Simulation summary

* 4H-carborundum, point defect C_i, 4H polytype, charge 0, spin 1, about Cs symmetry, nucleus: C with 4 Si at 1.85 to 1.91 Å, 3.75 Å from the atom with the most spin, mean of 4 alike: PBEsol on HSE06 geometries isotropic HFCC for ¹³C 17.8 MHz, dipolar ¹³C hyperfine coupling constant T (A∥ = a_iso + 2T) 1.60 MHz, net unpaired spin inside the atomic Voronoi polyhedron 0.035 electrons
* cubic diamond (carbon), O_C-Vac_C associate, charge -1, spin 3/2, about Cs symmetry, nucleus: C with 4 C at 1.53 to 1.55 Å, 6.6 Å from the atom with the most spin: DD-PBE0 on HSE06 geometries (remark: the ground state is unsure) isotropic HFCC for ¹³C 9.94 MHz, dipolar ¹³C hyperfine coupling constant T (A∥ = a_iso + 2T) 1.28 MHz, net unpaired spin inside the atomic Voronoi polyhedron 0.030 electrons